First-principles data

Compound	Case	Functional	Remark	Result
methylated amorphous SiO2 (a model of SiOCH), with 2.8 Si-CH3 and 1.4 OH per nm²	reaction O-H* + B2H6 → O-BH2* + BH3* + H2 (with further changes of bonds), 1.45 nm² cell, gas at 10 Pa	transition-state theory on rev-vdW-DF2//r2SCAN+rVV10	this method missed its lab check on sticking probabilities; one patch of a glass that a learned potential made; other bonds change too; the slab may have a lower form	Arrhenius activation energy of the reaction from the adsorbed state (250 °C) 1.10 eV; log10 of the rate constant of the reaction from the adsorbed state in s⁻¹ (250 °C) 1.1; log10 of the reverse rate constant in s⁻¹ (250 °C) 3.3; log10 of the reaction probability per collision (250 °C) -10.9
a-Si3N4 with 4.3 NH2/nm² and 4.3 NH/nm²	reaction N-H* + MoCl5 → N-MoCl4* + HCl at a full inhibitor layer of pinacolborane (bound by HBpin + H* → BC6H12O2* + H2; 1.7 per nm²), 1.16 nm² surface unit cell, gas-phase pressure of 10 Pa	transition-state theory on HSE06-D3(BJ)//r2SCAN+rVV10	not checked against measurements; its edge-sharing tetrahedra may be unusually reactive; its electronic state is in doubt; one patch of a glass that a learned potential made; the slab has a lower form; with estimated vibrations	Arrhenius activation energy of the reaction from the adsorbed state (400 °C) 0.79 eV; log10 of the rate constant of the reaction from the adsorbed state in s⁻¹ (400 °C) 5.7
pristine W(110)	reaction [C4H10N]* + MoCl5 → Cl* + [C4H10N]MoCl4* at a full inhibitor layer of butylamine (bound by BuNH2 → C4H10N* + ½ H2; 6.1 per nm²), less one molecule per cell,, 1.48 nm² surface unit cell, gas-phase pressure of 10 Pa	transition-state theory on optB88-vdW//r2SCAN+rVV10	not checked against measurements; from a constrained structure, not a true saddle; the adsorbed precursor is ionized, so this holds only at about one per cell; the rate leaves out the wait in a deeper state, so may be far too fast; the top may be a constrained point on the way into the layer; with estimated vibrations	Arrhenius activation energy of the reaction from the adsorbed state (400 °C) 0.90 eV; log10 of the rate constant of the reaction from the adsorbed state in s⁻¹ (400 °C) 5.4